Calculated properties

c-Si, interstitial H atom adjacent to substitutional B, charge 0, C3v symmetry, atom: the defect's B, with 1 H and 3 Si as neighbours by r2SCAN → single-atom (Einstein) wavenumber (stiffest axis, with all other atoms held) 597 cm-1, single-atom (Einstein) wavenumber (middle axis, with all other atoms held) 592 cm-1, single-atom (Einstein) wavenumber (softest axis, with all other atoms held) 535 cm-1
monoclinic Ga2O3, substitutional C on the O site, charge -2, at a 4-fold site of O, Cs symmetry, atom: the defect's C, with 4 Ga as neighbours by r2SCAN → single-atom (Einstein) wavenumber (stiffest axis, with all other atoms held) 884 cm-1, single-atom (Einstein) wavenumber (middle axis, with all other atoms held) 721 cm-1, single-atom (Einstein) wavenumber (softest axis, with all other atoms held) 662 cm-1
alpha-Al2O3, substitutional Si on the Al site adjacent to substitutional C on the Al site, charge +2, C3 symmetry, atom: the defect's Si, with 6 O as neighbours by r2SCAN → single-atom (Einstein) wavenumber (stiffest axis, with all other atoms held) 530 cm-1, single-atom (Einstein) wavenumber (middle axis, with all other atoms held) 530 cm-1, single-atom (Einstein) wavenumber (softest axis, with all other atoms held) 477 cm-1
wurtzite OZn in P63mc, substitutional N on the O site, charge -1, C3v symmetry, atom: the defect's N, with 4 Zn as neighbours by r2SCAN → single-atom (Einstein) wavenumber (stiffest axis, with all other atoms held) 605 cm-1, single-atom (Einstein) wavenumber (middle axis, with all other atoms held) 604 cm-1, single-atom (Einstein) wavenumber (softest axis, with all other atoms held) 583 cm-1
beta-N4Si3 in P63/m, substitutional C on the Si site adjacent to substitutional C on the N site, charge +1, C1 symmetry, atom: the defect's C nearest to N, with 3 N and 1 C as neighbours by r2SCAN (remark: the structure may be metastable in r2SCAN) → single-atom (Einstein) wavenumber (stiffest axis, with all other atoms held) 850 cm-1, single-atom (Einstein) wavenumber (middle axis, with all other atoms held) 762 cm-1, single-atom (Einstein) wavenumber (softest axis, with all other atoms held) 718 cm-1
sinoite (N2OSi2), interstitial H atom adjacent to the N vacancy, charge -2, C1 symmetry, atom: the defect's H, with 1 Si as neighbours by r2SCAN → single-atom (Einstein) wavenumber (stiffest axis, with all other atoms held) 1773 cm-1, single-atom (Einstein) wavenumber (middle axis, with all other atoms held) 1029 cm-1, single-atom (Einstein) wavenumber (softest axis, with all other atoms held) 912 cm-1
polar orthorhombic HfO2 in Pca21, substitutional Si on the Hf site adjacent to substitutional Si on the Hf site, charge 0, C1 symmetry, atom: the defect's Si with the shorter distance to its nearest O, with 5 O as neighbours by r2SCAN → single-atom (Einstein) wavenumber (stiffest axis, with all other atoms held) 560 cm-1, single-atom (Einstein) wavenumber (middle axis, with all other atoms held) 505 cm-1, single-atom (Einstein) wavenumber (softest axis, with all other atoms held) 396 cm-1
MgO in Fm-3m, interstitial H atom adjacent to substitutional N on the O site, charge 0, C3v symmetry, atom: the defect's N, with 1 H and 6 Mg as neighbours by r2SCAN → single-atom (Einstein) wavenumber (stiffest axis, with all other atoms held) 1011 cm-1, single-atom (Einstein) wavenumber (middle axis, with all other atoms held) 509 cm-1, single-atom (Einstein) wavenumber (softest axis, with all other atoms held) 509 cm-1
4H-CSi, interstitial H atom adjacent to substitutional Sc on the Si site, 4H polytype, charge 0, Cs symmetry, atom: the defect's H, with 1 C as neighbours by r2SCAN → single-atom (Einstein) wavenumber (stiffest axis, with all other atoms held) 3025 cm-1, single-atom (Einstein) wavenumber (middle axis, with all other atoms held) 992 cm-1, single-atom (Einstein) wavenumber (softest axis, with all other atoms held) 941 cm-1
GaInO4Zn in P2/m, native O interstitial adjacent to substitutional Al on the Ga site, Ga and Zn ordered in rows, charge +1, C1 but nearly Cs symmetry, atom: the defect's O, with 1 O and 2 In as neighbours by r2SCAN (remark: a nearby empty level may soften the modes too much) → single-atom (Einstein) wavenumber (stiffest axis, with all other atoms held) 790 cm-1, single-atom (Einstein) wavenumber (middle axis, with all other atoms held) 342 cm-1, single-atom (Einstein) wavenumber (softest axis, with all other atoms held) 280 cm-1
low quartz (O2Si), substitutional N on the O site adjacent to substitutional Mg on the Si site, charge -1, C1 symmetry, atom: the defect's N, with 1 Si and 1 Mg as neighbours by HSE06 at r2SCAN's lattice → single-atom (Einstein) wavenumber (stiffest axis, with all other atoms held) 731 cm-1
C in Fd-3m, substitutional N, charge 0, C3v symmetry, atom: the defect's N, with 3 C as neighbours by PBEsol at r2SCAN's lattice → single-atom (Einstein) wavenumber (stiffest axis, with all other atoms held) 938 cm-1
w-AlN, N antisite on the Al site, charge +2, C3v symmetry, atom: the defect's N, with 4 N as neighbours by PBEsol at r2SCAN's lattice → single-atom (Einstein) wavenumber (stiffest axis, with all other atoms held) 648 cm-1
diamond-cubic Ge, interstitial F atom, at the measured lattice, charge +1, C2 symmetry, atom: the defect's F, with 2 Ge as neighbours by r2SCAN → single-atom (Einstein) wavenumber (stiffest axis, with all other atoms held) 493 cm-1, single-atom (Einstein) wavenumber (middle axis, with all other atoms held) 189 cm-1, single-atom (Einstein) wavenumber (softest axis, with all other atoms held) 81 cm-1
hexagonal GaN, native N interstitial adjacent to substitutional Al on the Ga site, charge -1, C1 symmetry, atom: the defect's N, with 1 N, 2 Ga and 1 Al as neighbours by r2SCAN → single-atom (Einstein) wavenumber (stiffest axis, with all other atoms held) 938 cm-1, single-atom (Einstein) wavenumber (middle axis, with all other atoms held) 629 cm-1, single-atom (Einstein) wavenumber (softest axis, with all other atoms held) 403 cm-1
cubic In2O3, interstitial H atom adjacent to an interstitial F atom, charge 0, C1 symmetry, atom: the defect's F, with 3 In and 3 O as neighbours by r2SCAN → single-atom (Einstein) wavenumber (stiffest axis, with all other atoms held) 499 cm-1, single-atom (Einstein) wavenumber (middle axis, with all other atoms held) 309 cm-1, single-atom (Einstein) wavenumber (softest axis, with all other atoms held) 169 cm-1